Computed values

Crystal, Symmetry, Method, Computed bandgap [eV]
Na₃Hg₂RhO₆, "C2/m, no. 12", HSE06 hybrid DFT, 0.80
Bi₄ZnO₉, "P2/c, no. 13", HSE06 hybrid DFT, 2.38
AgIn₂Ga₂, "P4/mbm, no. 127", r2SCAN meta-GGA, 0.00
BaGa₂Si₂O₈, "C2/c, no. 15", HSE06 hybrid DFT, 6.00